When Li2Mo3S4 (space group R-3) is calculated with r²SCAN, the K0 is 72 GPa.

We ran r²SCAN+D4 on Ta4SeS (space group P4mm) and found that its net magnetic moment μ is 0.00 Bohr magnetons per atom.

We ran r²SCAN on the bismuth cadmium oxide Bi2CdO6 (space group P-31m) and found that its computed minimum direct energy gap is 0.67 eV.

When the (102) facet of Nb-Co-Ga compound Nb4CoGa (space group P4/mcc) (no spin) is calculated with r²SCAN, the surface energy σ is 2.56 J m⁻².